Calculated properties

According to DFT (PBE), the (010) surface of AlGaAs2 (Cm) (9.9 Å film) has an electron affinity of 3.88 eV.

According to PBE+D3(BJ), a sheet of Hf3ZrS8 (P-3m1) (1 layer) has a formation energy of -1.59 eV per atom.

According to DFT (PBEsol), the (11-20) surface of Hf5Zr (P-6m2) (7.9 Å film) has a surface energy of 2.00 J/m².

According to DFT (PBE), the (110) face of SnGeO4 (#109) (4.7 Å thick film) has a mean distance to the nearest neighbour of 1.888 Å, a distance between the film's outermost nuclei of 4.370 Å and a shortest distance between two atoms of 1.827 Å.

At the DFT (PBE) level, In4As3P (#215) shows a volume of 29.1 Å³ per atom.

At the HSE06@PBE level, the (0001) face of alpha-gallium(III) oxide (11.2 Å thick film) shows a calculated smallest direct gap of 4.576 eV. When bulk Ga2O3 (α (corundum), R-3c) is measured, the smallest direct gap is 5.3 eV.

At the PBE+D3(BJ) level, a sheet of TaSnS4 (#10) (1-layer slab) shows a density of states within about 0.2 eV of the Fermi level of 0.427 states/eV per atom.

According to DFT-LDA, CuAl2-type Ta2Ni has a calculated band gap of 0.00 eV. In the lab, it shows a band gap of 0 eV (C16, a metal, no gap).

According to DFT-LDA, the (101) face of ε-titanium dihydride (12.6 Å thick film) has a density of states within about 0.2 eV of the Fermi level of 0.520 states/eV per atom.

According to rSCAN, the point defect v_{Ba}^× in cubic BaMoO3 (pure-element reservoirs, 40-atom supercell) (remark: doubtful: it includes the strain energy of another functional's geometry) has a formation energy of 4.06 eV.

At the DFT (PBE) level, the (010) face of SnGeSb2Te5 (#8) (6.2 Å thick film) shows a mean distance to the nearest neighbour of 2.811 Å, a distance between the film's outermost nuclei of 3.702 Å and a shortest distance between two atoms of 2.721 Å.

According to DFT (PBEsol), the point defect P_{N} in zirconium mononitride (ZrN) (#194) (5.56% P-doped) has a density of states within about 0.4 eV of the Fermi level of 0.270 states/eV per atom.

At the WC level, In4Ga2P3Sb3 (#5) (remark: doubtful: the gap is so narrow that the bands may be crossed or inverted) shows a calculated band gap of 0.04 eV.

At the r2SCAN meta-GGA level, the (11-20) face of GaAlBAs3 (#156) (5.8 Å thick film) shows a surface energy of 0.61 J/m².

At the PET-OMat-S (machine-learned potential) level, Li substituting for Mg (next to 4 In and 8 Mg) in Mg6AgIn (P4/mmm) (1 in 24) shows a substitution energy of -0.33 eV.

At the DFT (PBEsol) level, the (010) face of tantala (Ta2O5) (#59) (19.7 Å thick film) (remark: doubtful: it includes the strain energy of another functional's geometry) shows a surface energy of 0.86 J/m².

At the DFT (PBEsol) level, the point defect Mo_{Hf} in HfTiTa2Nb2C6 (#156) (substituted fraction x = 1/4) shows a density of states within about 0.4 eV of the Fermi level of 0.328 states/eV per atom.

According to r2SCAN+D3(BJ), K4SbP2 (Cmcm) (remark: doubtful: it includes the strain energy of another functional's geometry) has a formation energy of -0.49 eV per atom.

At the PET-OMat-S (machine-learned potential) level, CoNi3Al4 (#229) shows a bulk modulus of 159 GPa.

According to DFT (PBEsol), SnGeSb2Se2Te3 (Cm) has a lattice constant a of 13.34 Å, a lattice constant b of 5.909 Å, a lattice constant c of 9.265 Å, a density of 6.139 g/cm³, a mean distance to the nearest neighbour of 2.811 Å and a β of the conventional cell of 133.7 °.

At the HSE06 hybrid DFT level, a sheet of Sn4S5Se3 (remark: doubtful) shows an electron affinity of 5.09 eV.

According to DFT (PBEsol), the (10-10) face of Ti3Nb3Bi2 (#155) (10.8 Å thick film) has a work function of 3.72 eV.

According to PET-MAD-S 1.6+D3(BJ) (machine-learned potential), a sheet of WTeSe (#12) (1-layer slab) has a cleavage energy of 0.43 J/m².

At the MACE-MPA-0 (machine-learned potential) level, In2AlGaO6 (#6) shows a shear modulus (Hill average) of 74.65 GPa, a Young's modulus (Hill average) of 195.0 GPa, a highest zone-centre vibration of the computed cell of 615.2 cm⁻¹, an energy of mixing from InAlO3 and InGaO3 in the R3m structure of -0.267 meV/atom, a Poisson's ratio (Hill average) of 0.306 and a longitudinal speed of sound in a polycrystal of 6.647 km/s.